{"compound": "NiTa2P3F3", "space_group": "Cm", "method": "r2SCAN+rVV10", "volume [A^3/atom]": 16.1}
{"compound": "IrRhCo2 intermetallic", "space_group": "P3m1", "method": "SevenNet-l3i5 (machine-learned potential)", "elastic tensor component C44 [GPa]": 97.87, "νH": 0.336, "aggregate compressional wave velocity VP [km s⁻¹]": 5.528, "transverse acoustic velocity vT in polycrystalline form [km s⁻¹]": 2.745, "Debye temperature ΘD from the average sound velocity [K]": 392.1}
{"compound": "WMo3S8", "space_group": "P-6m2", "system": "-2.4% biaxial strain in the (0001) plane", "method": "rVV10", "lowest zone-center optical phonon frequency (negative if imaginary) [1/cm]": 18.98}
{"compound": "fcc Ag", "method": "r²SCAN", "elastic tensor component C44 [GPa]": 45.27, "experimental value": "C44 46.12 GPa (fcc, single crystal, 300 K)"}
{"compound": "lead strontium tin oxide (PbSrSn2O6)", "space_group": "Fm-3m", "method": "r²SCAN", "bulk modulus [GPa]": 169}
{"compound": "GeSi", "space_group": "P63/mmc", "method": "SCAN", "bulk modulus [GPa]": 83}
{"compound": "CuAu-ordered Ga2AsSb", "space_group": "P-4m2", "method": "TPSS", "lowest zone-center optical phonon frequency (negative if imaginary) [1/cm]": 61.28}
{"compound": "Ge3SiO8", "space_group": "Cmmm", "system": "+3% biaxial strain in the (001) plane, other dimensions held", "method": "PBEsol", "lowest zone-center optical phonon frequency (negative if imaginary) [1/cm]": 153.7, "mean electronic dielectric constant ε∞": 4.336, "directionally averaged long-wavelength refractive index": 2.082}
{"compound": "alpha-Zr", "method": "PBEsol", "remark": "doubtful", "mean nearest-neighbour distance [Å]": 3.152, "mean distance between the zirconium site and the 12 closest atoms [Å]": 3.168}
{"compound": "strontium zirconium titanium oxide (Sr3ZrTi2O9)", "space_group": "P4/mmm", "method": "PBE0", "calculated energy gap [eV]": 3.94}
{"compound": "Al3In intermetallic", "space_group": "I4/mmm", "system": "+1% equibiaxial strain in (001)", "method": "PBEsol", "remark": "doubtful: the k-mesh, or the interpolation on it, may be too coarse", "lattice parameter c [Å]": 8.197, "density ρ [g/cm3]": 4.344, "mean nearest-neighbour distance [Å]": 2.960, "shortest center-to-vertex distance in the Al coordination polyhedron [Å]": 2.960, "largest Al–ligand distance in the first coordination shell [Å]": 3.022, "relative change in the (001) interplanar spacing [%]": -1.578}
{"compound": "AsGa5P4", "space_group": "R3m", "method": "LDA", "calculated energy gap [eV]": 1.30, "experimental value": "GaP0.8As0.2 (alloy, F-43m): band gap 2.06 eV (polycrystal, indirect, photovoltaic and luminescence)"}
{"compound": "Ti2CTe2", "space_group": "I4/mmm", "method": "rev-vdW-DF2", "E_form [eV/atom]": -0.48}
{"compound": "tungsten sulfide (WS2)", "system": "nanosheet, biaxial in-plane strain ε = +1.2%", "method": "PET-OMat-S (machine-learned potential)", "energy difference ΔE with respect to the unstrained lattice [meV atom⁻¹]": 4.312, "average in-plane stress σ2D (+ tensile, − compressive) [N/m]": 1.927}
{"compound": "BIN2Sr2", "space_group": "R-3m", "method": "PBE", "remark": "doubtful", "harmonic average of the effective mass of holes over crystal directions [m₀]": 3.284}
{"compound": "GeBi2Sb2Te7", "space_group": "P3m1", "system": "-1.5% biaxial strain in the (0001) plane", "method": "HSE06@PBE", "remark": "doubtful: the step to a band edge, which was taken from another method's bands, may not hold here", "calculated energy gap [eV]": 0.51}